According to r2SCAN meta-GGA, Ti at the (114)[1-10] Σ9 STGB of bcc Mo (substitutional at Mo site, 4.75 solute atoms/nm²) has a closest Ti-Mo approach of 2.68 angstrom, a Bader charge q_B of the Ti impurity of 1.31 e and an additional expansion perpendicular to the boundary plane vs. the clean boundary of 0.04 angstrom.